According to HSE06, tetragonal MnFe2PdNi2 (P4mm, no. 99) (remark: doubtful: it includes the strain energy of another functional's geometry) has a formation energy of -0.22 eV/atom.
According to HSEsol, monoclinic Ti8Al2C3NO2 (Cm, no. 8) (remark: doubtful: it includes the strain energy of another functional's geometry) has an energy of mixing from Ti4AlC2O and Ti4AlN2O in the P-6m2 structure of -18.71 meV/atom.
According to PBEsol, P substituting for As in VPd5As (P4/mmm) (1 in 4) has a density of states within about 0.4 eV of the Fermi level of 0.772 states/eV per atom, a spin polarisation near the Fermi level of 62.68 %, a net spin moment of the cell of 7.435 μB and a largest spin moment on one atom of 1.659 μB.
At the r2SCAN level, the (110) surface of YAgCu (I4mm) (7.5 Å film) shows a work function of 3.50 eV.
According to r2SCANh, monoclinic CdZn4Se3Te2 (C2, no. 5) has a calculated band gap of 1.74 eV.
At the PET-OMat-S (machine-learned potential) level, a neutral V_{Al} center (site 4 of 5) in tetragonal Sr2Al7Si (P-4m2, no. 115) (40-atom simulation cell, with respect to the elemental phases) shows a formation energy of 0.49 eV.
According to MACE-MPA-0 (machine-learned potential), tetragonal Pt5Ni4Cu (P4/mmm, no. 123) has a formation energy of -0.10 eV/atom.
According to r2SCAN, a neutral V_{Ga} center (site 1 of 2) in rhombohedral Ga2AlB2As5 (R3m, no. 160) (30-atom simulation cell) has a calculated gap between filled and empty levels of 0.000 eV.